Simulation summary

| Compound | Symmetry | Case | Functional | Remark | Result |
|---|---|---|---|---|---|
| AcOsAl4Si2 | P4/mmm | 189Os Mössbauer spectrum | DFT (r2SCAN) | - | quadrupole coupling (Os) -2.67 mm/s; field gradient Vzz (Os) -3.75 ×10²¹ V/m²; field gradient's asymmetry (Os) 0.00 |
| SrBiMnFeO6 | R3 | - | r²SCAN+U | - | rms displacement along one axis at 0 K (Sr) 0.039 Å; rms displacement along one axis at 0 K (Bi) 0.032 Å; rms displacement along one axis at 0 K (Mn) 0.034 Å; rms displacement along one axis at 0 K (Fe) 0.038 Å; rms displacement along one axis at 0 K (O) 0.057 Å |
| monoclinic Pa₂TeCl₈ | #12 | - | r²SCAN+rVV10 shifted to the HSE06 gap | - | direct absorption at 589 nm 4.2 per μm |
| orthorhombic K₂AgVS₄ | #70 | electrons as charge carriers | r²SCAN with spin–orbit coupling | The undoped crystal's own electrons and holes change the coefficient by 10 μV/K or more up to 10¹⁸ per cm³ at 900 K, and the second set's often at heavier doping and lower temperature too. Those values hang on the gap, and on giving electrons and holes the same relaxation time. r2SCAN usually makes a gap too narrow. HSE06 gives these bands a gap of 2.32 eV; The electrons are so heavy that they may hop rather than move in bands, which the calculation assumes | highest power factor over relaxation time (900 K) 15 ×10¹⁰ W/(m K² s) |
| monoclinic Cu₂CdSiTeSe₃ | #8 | - | DFT (r2SCAN) | - | rms displacement at 298 K (Se, a) 0.104 Å; rms displacement at 298 K (Se, b) 0.103 Å; rms displacement at 298 K (Se, c) 0.100 Å |
| orthorhombic MgPtZn | #74 | - | DFT (r2SCAN) | - | daylight through a 10 nm film 35 % |
| a-Bi₂O₃-SiO₂-Nb₂O₅ (molar ratio 59.5:27.6:12.9) | - | - | DFT (r2SCAN) | a learned potential made the glass | static dielectric constant 26.616 |
| monoclinic Sr₆AgAu₂N | #14 | - | DFT (r2SCAN) | - | field gradient's asymmetry (Ag) 0.25; field gradient Vzz (Au) 8.57 ×10²¹ V/m²; field gradient's asymmetry (Au) 0.74; quadrupole coupling size (Au) 113 MHz; highest NQR line (Au) 61.7 MHz |
| orthorhombic IrIn₅ | #51 | - | DFT (r2SCAN) | - | field gradient Vzz (Ir) -7.40 ×10²¹ V/m²; field gradient's asymmetry (Ir) 0.61; quadrupole coupling size (Ir) 146 MHz; highest NQR line (Ir) 77.4 MHz |
| tetragonal ordered Mg₀.₇₅Cd₀.₁₂₅Zn₀.₁₂₅O | #123 | vanadium replacing Mg, Wyckoff site 1b, x = 0, y = 0, z = 0.5, growth conditions minimizing the defect formation energy | r²SCAN with HSE06 band edges | - | formation energy with Fermi level in mid gap 1.01 eV |
| I-42d AgAlSe2(101) on I4/mmm Bi2O2Se(112) | - | - | r²SCAN+rVV10 with HSE06 band edges | - | conduction offset (film less substrate) 1.48 eV |
| tetragonal BaZrN₂ | #129 | Ho_Ba, at the chemical potential limit most favorable to the defect | r²SCAN with HSE06 band edges | further charges may be stable | formation energy with Fermi level in mid gap 0.79 eV |
| cubic VRuAs | #216 | - | HSE06 with spin–orbit coupling | - | undoped Seebeck coefficient (600 K) -25 μV/K; undoped Seebeck coefficient (900 K) 10 μV/K |
| orthorhombic Y₃Au | #62 | Au-197 Moessbauer spectrometry | DFT (r2SCAN) | - | quadrupole splitting (Au) 3.17 mm/s; field gradient Vzz (Au) 29.3 ×10²¹ V/m²; field gradient's asymmetry (Au) 0.36 |
| orthorhombic SrF₃ | #63 | - | DFT (r2SCAN) | - | electron mass (along c) 4.9 m_e; electron mass (along b) 22 m_e; electron mass (along a) 35 m_e |
| monoclinic ordered ZnSiSb₀.₅As₁.₅ | #5 | P_Si | DD-RSH-CAM | - | transition level below conduction band (0/-1) 0.08 eV |